Calculated properties

the reaction CCHCHCCCH2CC* + O* → CCHCHCCCHCC* + OH* on Ir(211)
functional: r2SCAN+rVV10//rev-vdW-DF2
remark: the same calculation in rev-vdW-DF2 missed its lab check
E_act vs. separately adsorbed reactants: 1.74 eV

surface reaction CuI(ads) + Si(ads) → Cu(ads) + SiI(ads) on Cu(111)
functional: RPBE//rev-vdW-DF2
remark: only an estimate, as no saddle converged; the top lies below the separated reactants or products
E_act vs. separately adsorbed reactants: -0.14 eV

protonation of adsorbed acac by N2H4* to form Hacac* and NH2NH* on Mo(110), Hacac: acetylacetone (enol), acac: acetylacetonate
functional: rev-vdW-DF2
remark: this method missed its lab check; a lower minimum lies just before the saddle
E_act vs. separately adsorbed reactants: 0.78 eV

RhCl(PF3)2(a) + SiCl3(a) → Rh(PF3)2(a) + SiCl4(a) step at the silicon-terminated (011) plane of the MnP-type phase of RhSi (indexed with b < a < c)
functional: rev-vdW-DF2
remark: this method missed its lab check; further bonds break past the saddle
E_act vs. separately adsorbed reactants: 1.20 eV